Simulation summary

| Crystal | Symmetry | System | Method | Remark | Result |
|---|---|---|---|---|---|
| iron nickel germanide Fe$_{2}$Ni$_{3}$Ge | P$\bar{3}$m1, no. 164 | - | SevenNet-l3i5 (machine-learned potential) | - | bulk modulus B 160 GPa |
| lanthanum gold zinc arsenide LaAuZnAs$_{2}$ | P3m1, no. 156 | - | LDA | doubtful: it includes the strain energy of another functional's geometry | formation energy per atom -0.67 eV atom⁻¹ |
| Ca$_{3}$SeTe$_{2}$ | P$\bar{3}$m1, no. 164 | cell parameters taken from Ca$_{3}$STe$_{2}$ | rSCAN | - | m$_{e}$* 0.36 m_e |
| Na2CN2 | C2/m | +2% biaxial strain in the (001) plane, other dimensions held | HSE06 | - | ⟨d$_{NN}$⟩ 1.702 angstrom; shortest N nearest-neighbour distance 1.233 angstrom; largest N–ligand distance in the first coordination shell 1.233 angstrom |
| Ba3SrZn2O6 | C2 | - | LDA | doubtful: it includes the strain energy of another functional's geometry | formation energy per atom -2.58 eV atom⁻¹ |
| Bi$_{3}$SbS$_{2}$Te$_{4}$ | R3m, no. 160 | - | r2SCAN+D3(BJ) | - | cell volume per atom 31.1 Å³ per atom |
| strontium magnesium zinc germanide Sr$_{4}$MgZn$_{3}$Ge$_{4}$ | C2/m, no. 12 | - | PET-OMat-S (machine-learned potential) | - | formation energy per atom -0.50 eV atom⁻¹ |
| cesium silver phosphide Cs$_{3}$Ag$_{3}$P$_{2}$ | R$\bar{3}$m, no. 166 | - | LDA | doubtful: it includes the strain energy of another functional's geometry | formation energy per atom -0.39 eV atom⁻¹ |
| bromoform (CHBr$_{3}$) | P6$_{3}$, no. 173 | at p = 3 GPa | rVV10 | - | calculated energy gap 3.05 eV |
| TaNb2WSe8 | Pmm2 | - | r2SCAN+D3(BJ) | - | formation energy per atom -0.87 eV atom⁻¹ |
| cadmium mercury zinc sulfide Cd$_{3}$HgZnS$_{5}$ | R3m, no. 160 | - | PBEsol | - | m$_{e}$* 0.08 m_e |
| IrSiP | Pmn2$_{1}$, no. 31 | (010) biaxial strain, ε = +1.5% | r2SCAN | - | calculated energy gap 0.27 eV |
| corundum-type Mg$_{4}$Ta$_{2}$O$_{9}$ | - | (0001) biaxial strain, ε = +0.75% | PBEsol | doubtful | m$_{h}$* (harmonic average over directions) 2.736 m_e |
| Sr$_{2}$Ca$_{2}$SbBiO | I4mm, no. 107 | - | SevenNet-0+D3(BJ) (machine-learned potential) | - | shear modulus (VRH average) 19.13 GPa; E$_{VRH}$ 49.94 GPa; elastic stiffness c11 69.60 GPa; elastic stiffness c12 34.94 GPa; elastic stiffness c13 28.55 GPa; elastic stiffness c33 62.58 GPa |
| CH$_{7}$N$_{7}$O$_{4}$ | Pc, no. 7 | - | r2SCAN+D4 | doubtful | m$_{e}$* 6.67 m_e |
| SnHgAg2Te4 | Fmm2 | - | r2SCAN | - | a-axis length 9.157 angstrom; b-axis lattice constant 9.159 angstrom; length of lattice vector c 12.96 angstrom; D$_{calc}$ 6.387 g/cm3; ⟨d$_{NN}$⟩ 2.789 angstrom |
| CaFeSn intermetallic | P4/nmm, no. 129 | - | PET-OMat-S (machine-learned potential) | without LO-TO splitting | maximum zone-center phonon frequency (no LO-TO splitting) 203 1/cm |
| yttrium scandium indium nitride YSc$_{2}$In$_{2}$N$_{5}$ | I4/mmm, no. 139 | - | PET-OMat-S (machine-learned potential) | - | bulk modulus B 164 GPa |
| copper zinc arsenide CuZnAs | P6$_{3}$mc, no. 186 | (11$\bar{2}$0) biaxial strain, ε = -4.5% | HSE06 | doubtful | calculated lowest direct bandgap 0.574 eV |
| Fe3GaAl2 | P4/mmm | - | PBEsol | - | a-axis length 2.845 angstrom; length of lattice vector c 8.537 angstrom; D$_{calc}$ 6.997 g/cm3; ⟨d$_{NN}$⟩ 2.462 angstrom |
| Al$_{7}$PBi$_{2}$Sb$_{4}$ | R3m, no. 160 | - | r2SCAN | - | D$_{calc}$ 4.623 g/cm3; ⟨d$_{NN}$⟩ 2.624 angstrom; a-axis length 4.337 angstrom; length of lattice vector c 74.41 angstrom; mean distance d$_{avg}$ of the 4 nearest atoms from the Bi site 2.706 angstrom |
| FeAu2Ga | Fm-3m | - | LDA | not the ground state | electronic density of states near the Fermi level (within about 0.2 eV) 1.213 states/eV per atom; mean Fermi velocity ⟨v$_{F}$⟩ 2.595 10⁵ m/s; spin polarization ratio near the Fermi energy -75.41 %; largest atomic spin magnetic moment 2.684 Bohr magnetons; E$_{MCA}$ (positive: easy axis, negative: easy plane) 0.000 meV atom⁻¹; magnetocrystalline anisotropy energy per unit volume (positive values favor an easy axis) 0.000 MJ/m³ |
| V$_{5}$MnFe$_{4}$ intermetallic | P4/mmm, no. 123 | (001) biaxial strain, ε = -1.5% | PBEsol+SOC | - | electronic density of states near the Fermi level (within about 0.2 eV) 1.160 states/eV per atom; largest atomic spin magnetic moment 0.896 Bohr magnetons; largest magnitude of the atomic orbital moment μ$_{L}$ 0.014 Bohr magnetons |
| cadmium bismuth sulfide CdBi$_{2}$S$_{4}$ | R$\bar{3}$m, no. 166 | +0.75% axial strain in the [1$\bar{1}$00] direction | MACE-MPA-0+D3(BJ) (machine-learned potential) | - | cell volume per atom 24.2 Å³ per atom |
| AlB$_{2}$NSb$_{2}$ | P3m1, no. 156 | - | PBEsol | without LO-TO splitting | maximum zone-center phonon frequency (no LO-TO splitting) 830 1/cm |
| Sn3Pt2Se10 | P-3m1 | - | BEEF-vdW | doubtful: it includes the strain energy of another functional's geometry | formation energy per atom -0.31 eV atom⁻¹ |
| PdPt$_{2}$AsTe | P2$_{1}$/m, no. 11 | - | HSE06 | - | calculated energy gap 0.00 eV |
| Cs$_{2}$CdGeTe$_{4}$ | I$\bar{4}$2m, no. 121 | - | HSE06 | - | m$_{e}$* 0.44 m_e |
| n = 2 Ruddlesden–Popper Sr$_{3}$Ti$_{2}$O$_{7}$ | - | -4.5% biaxial strain in (110), no Poisson relaxation | r2SCAN | - | ⟨d$_{NN}$⟩ 2.039 angstrom; shortest Sr nearest-neighbour distance 2.324 angstrom; largest Sr–ligand distance in the first coordination shell 2.773 angstrom |
| Tl2PuCl6 | P-3m1 | - | PBEsol+SOC | - | largest atomic spin magnetic moment 3.834 Bohr magnetons; largest magnitude of the atomic orbital moment μ$_{L}$ 3.029 Bohr magnetons |
| zirconium titanium cobalt silicide ZrTiCoSi$_{2}$ | I$\bar{4}$m2, no. 119 | - | PBEsol | - | frequency of the lowest Γ-point optical mode (negative values denote imaginary frequencies) 117.5 1/cm |
| scandium fluoride ScF$_{3}$ | P6$_{3}$/mmc, no. 194 | - | HSE06 | - | calculated energy gap 7.20 eV |